Simulation summary

We ran DFT (r2SCAN) on a Zn atom (bonded to 4 O; to 5 O without the defect; 2.50 Å from the defect) at an O vacancy (charge 0; the missing O was bonded to 1 In, 1 Ga and 2 Zn; nearest metals Ga at 1.8 Å, In at 2.3 Å, Zn at 2.5 Å, Zn at 2.5 Å and Zn at 3.2 Å) in InGaZnO4 (amorphous) (remark: such values missed their lab check; a learned potential made the glass) and found that its ⁶⁷Zn quadrupole coupling C_Q (eQV_zz/h) is 26.4 MHz and its EFG asymmetry parameter η is 0.46.